polar o-phase (Pca21) ZrO2 (100) film with 6 layers of metal ions and vacuum on both sides, biaxially strained by +3%, bare surfaces, polar axis [001] by r2SCAN+rVV10 (remark: this method missed its lab check; it may have no barrier to the lower form; only metastable) -> relative change in interlayer spacing from the bulk value for cation layers 1 and 2 (layer 1 at the face with the higher vacuum level) 5.7 %, relative change in interlayer spacing from the bulk value for cation layers 2 and 3 (layer 1 at the face with the higher vacuum level) 0.3 %, relative change in interlayer spacing from the bulk value for cation layers 3 and 4 (layer 1 at the face with the higher vacuum level) 0.8 %, relative change in interlayer spacing from the bulk value for cation layers 4 and 5 (layer 1 at the face with the higher vacuum level) 0.8 %, relative change in interlayer spacing from the bulk value for cation layers 5 and 6 (layer 1 at the face with the higher vacuum level) 0.6 %
polar o-phase (Pca21) HfO2 (010) film with 6 layers of metal ions and vacuum on both sides, top and bottom surfaces each with 1 NH replacing oxygen per 26 Å² cell, polar direction c by r2SCAN+rVV10 (remark: not checked against measurements) -> deviation of the cation interplanar spacing d_1,2 from its bulk value (planes indexed from the surface, averaged over the two film surfaces) 8.7 %, deviation of the cation interplanar spacing d_2,3 from its bulk value (planes indexed from the surface, averaged over the two film surfaces) -0.3 %, deviation of the cation interplanar spacing d_3,4 from its bulk value (planes indexed from the surface, averaged over the two film surfaces) 0.1 %